formula  symmetry  theory  result
rhombohedral graphite (C)  No. 166  r²SCAN+rVV10  total solar absorptance of an opaque surface 73 %; daylight transmission at 10 nm thickness 57 %; hyperbolic bandwidth 0.00 eV; average interband dielectric loss factor ε″ over the 800–2500 nm band 11
C₁₂H₁₁ClO₄S  No. 2  r²SCAN+rVV10  n(C 2p) per atom summed over filled states 2.7; mean energy of the filled carbon 2p states measured from the valence band edge -5.26 eV; n(H 1s) per atom summed over filled states 0.7; mean energy of the filled hydrogen 1s states measured from the valence band edge -5.71 eV; n(O 2p) per atom summed over filled states 4.4; mean energy of the filled oxygen 2p states measured from the valence band edge -4.23 eV
Ga₂RuMgSc₄  No. 166  DFT-r2SCAN  Vzz(Mg) -0.78 ×10²¹ V/m²; EFG asymmetry (Mg) 0.00; abs(CQ) for Mg 3.74 MHz; highest ν_NQR(Mg) 1.12 MHz; Vzz(Ru) 6.37 ×10²¹ V/m²; EFG asymmetry (Ru) 0.00
Sn₄ZnPt₃Ba₂  No. 115  DFT-r2SCAN  L* 81; a* -2; b* coordinate in CIELAB colour space 15; chroma in the CIE L*a*b* colour space 15
Al(NO3)(SeO4)·7H2O  P-1  r²SCAN+SOC  magnitude of the valence-band spin splitting 0.00 meV; k-linear spin-splitting coefficient of the valence band 0.00 eV Å; spin splitting of the conduction band 0.00 meV; conduction-band spin-splitting constant α 0.00 eV Å
BaSrZrNbO6  F-43m  DFT-r2SCAN  reflectivity at 450 nm 8 %; reflectivity at 550 nm 6 %; reflectivity at 633 nm 1 %; reflectivity at 650 nm 1 %
PaBa₃F₁₀  No. 63  DFT-r2SCAN  net magnetization 0.07 μ_B/atom
SnCuPdNi  No. 216  DFT-r2SCAN  E_f -0.20 eV per atom